Simulation summary

At the PBEsol on HSE06 geometries level, a defect pair of an Y atom occupying a Hf lattice site and a Zr atom occupying a Hf lattice site in monoclinic HfO2 [P2_1/c] (charge 0, spin 1/2, about C1 symmetry, nucleus: Y with 7 O at 2.16 to 2.37 Å, part of the defect, 2.37 Å from the atom with the most spin) shows an atomic spin population (Voronoi partitioning) of -0.004 electrons.